Calculated properties

A La vacancy neighboring Ge incorporated on the La sublattice in A-La₂O₃ (charge -1, spin 1/2, about C1 symmetry, nucleus: La with 7 O at 2.34 to 2.71 Å, 2.71 Å from the atom with the most spin) was studied in hybrid DFT (HSE06) (remark: this charge is never the stable one; the isotropic part lacks core polarization), where its ¹³⁹La A-tensor principal component (smallest in magnitude) equals -15.3 MHz, its middle eigenvalue of the ¹³⁹La hyperfine interaction tensor (ordered by absolute value) equals -16.6 MHz and its ¹³⁹La A-tensor principal component (largest in magnitude) equals -17.8 MHz.